First-principles data

We ran DFT-PBEsol on tetragonal As₄Ga₂MgSn (I4̄2m, #121) and found that its volume is 25.0 Å³ per atom.
When monoclinic H₂Rb₂Te (C2/c, #15) is calculated with mBEEF (remark: doubtful), the hole mass (harmonic mean over directions) is 3.768 m_e.